First-principles data

revTPSS predicts that calcium nitride fluoride (space group Pnma) has a net magnetic moment μ of 0.00 μB/atom.
r²SCAN+rVV10 predicts that CsGe10Sb10Ti10 (space group I4/mmm) has a shear modulus G of 61 GPa and a modulus of elasticity of 150 GPa.
DFT-r2SCAN predicts that LiSi8Y7 (space group Pmmn) has a net magnetic moment μ of 0.00 μB/atom.
DFT-HSE06 predicts that silicon(IV) sulfide (space group I-42d) has an E_f of -0.75 eV atom⁻¹. Experiment gives SiS2 (Ibam) a formation enthalpy of -250.6 kJ/mol (298 K).
DFT-r2SCAN gives the (0001) facet of iridium(IV) selenide (space group P-3m1) (slab: large) an E_ad of H using r²SCAN of 0.03 eV, a *CO adsorption energy ΔE from r2SCAN of -0.03 eV and a r2SCAN adsorption energy of H relative to that of CO of 0.06 eV.
DFT-r2SCAN gives the (010) surface of LiMnPd14S16 (space group Cm) a vacuum work function of 5.42 eV.
HSEsol gives As15BeIn15S (space group R3m) a mean atomic volume of 26.7 Å^3/atom.
DFT-r2SCAN gives Mg2Pt3O8 (space group P4332) a mean atomic volume of 12.0 Å^3/atom.